Computed values

r²SCAN+rVV10 gives an isolated slab with 16 metal-atom layers built from bulk ferroelectric Pca21 Hf0.5Zr0.5O2 in the (011) orientation ([001] polar axis, Hf and Zr on alternating atomic planes, pristine surfaces) (remark: not checked against measurements; it may have no barrier to the lower form; only metastable) an average bond length d_avg in cation layer 7 counted from the face on the positive side of the polarization of 2.127 Å, an average bond length d_avg in cation layer 8 counted from the face on the positive side of the polarization of 2.124 Å, an average bond length d_avg in cation layer 9 counted from the face on the positive side of the polarization of 2.127 Å, an average bond length d_avg in cation layer 10 counted from the face on the positive side of the polarization of 2.124 Å, an average bond length d_avg in cation layer 11 counted from the face on the positive side of the polarization of 2.127 Å and an average bond length d_avg in cation layer 12 counted from the face on the positive side of the polarization of 2.125 Å.